DFT results

[r2SCAN] LaY(PO4)2 (P-3m1): mean atomic volume = 14 Å3/atom
[r2SCAN] MnFeGa (I4mm): colour parameter L* = 75, a* value = -2, CIELAB b* (+ yellow, − blue) = 2, chroma in the CIE L*a*b* colour space = 3
[r2SCAN] cubic PdRuScY (F-43m): DOS(E_F) = 0.37 per eV per atom
[r2SCAN+U shifted to the HSE06 gap] RbLiUBr5 (C2/c): long-wavelength index of refraction = 1.73, electronic part of the relative permittivity (ε_el) = 2.99, n(589 nm) = 1.78, Δn(λ → ∞) = 0.010, optical anisotropy Δn (589 nm) = 0.003, Abbe number (ν_d) = 16
[r2SCAN] orthorhombic GdO3Ru (Pnma): maximum sphere-projected spin moment = 6.84 μB, splitting between spin-up and spin-down bands averaged over the top 1 eV of filled states = 0.016 eV, splitting between spin-up and spin-down bands averaged over the bottom 1 eV of empty states = 0.006 eV
[r2SCAN] Ba4Bi3MgO12 (Im-3m): average volume of barium atoms by Bader partitioning = 23.2 Å3, average volume of bismuth atoms by Bader partitioning = 12.5 Å3, average volume of magnesium atoms by Bader partitioning = 5.0 Å3, average volume of oxygen atoms by Bader partitioning = 14.3 Å3
[r2SCAN] orthorhombic MnP2V (Pmc21): elastic constant C44 = 127 GPa, elastic constant C55 = 132 GPa, elastic constant C66 = 77.9 GPa
[r2SCAN] SrP2O6 (P21/c): bulk modulus divided by modulus of rigidity = 1.60, longitudinal speed of sound = 5.27 km/s, transverse speed of sound = 3.08 km/s, average sound velocity = 3.41 km/s, Debye temperature (Θ_D) = 423 K, κ_min = 1.1 W m⁻¹ K⁻¹
[r2SCAN] SrAl2Cm2O7 (I4/mmm): O 2p electron count per atom (filled states) = 5.1, normalized first moment of the occupied O 2p projected density of states about the VBM = -2.80 eV
[r2SCAN] tetragonal Cu3HoO8Pb2Sr2 (P4/mmm): AFM transition temperature T_N with 4f local moments omitted = 235 K, molecular-field ordering temperature without the contribution of the 4f moments = 396 K, Weiss constant θ without 4f-electron moments = -330 K, bandwidth of the spin-wave dispersion = 466 meV, highest magnon speed = 140 km/s, slowest spin-wave velocity v_sw = 3.8 km/s
[HSE06] tetragonal CsNaO4Os (I-4): computed E_g^dir = 2.63 eV, computed fundamental gap including spin–orbit effects = 2.55 eV, computed minimum direct band gap with spin-orbit coupling = 2.62 eV
[r2SCAN] orthorhombic CuInS3Zr (Cmcm): VB1–VB2 splitting = 0.16 eV
[r2SCAN] NiPd2Sb4 (C2/m): reflectivity (450 nm) = 63 %, reflectivity (550 nm) = 66 %, reflectivity (633 nm) = 65 %, reflectivity (650 nm) = 65 %
[r2SCAN] YAu2ZnAl (I-4m2): computed E_gap = 0.0 eV
[r2SCAN] hexagonal La5NSn3 (P63/mcm): density of states at the Fermi energy including spin-orbit interaction = 0.27 per eV per atom
[r2SCAN shifted to the HSE06 gap] Ba3OsO7 (P4/mbm): computed blueshift of the absorption onset from the bandgap = 0.15 eV, photon energy at which the direct absorption coefficient reaches 10 μm⁻¹ = 1.54 eV, linear absorption coefficient (direct transitions, 589 nm) = 12 per μm, theoretical maximum power conversion efficiency of a 0.5 μm thick solar cell from direct absorption = 27.2 %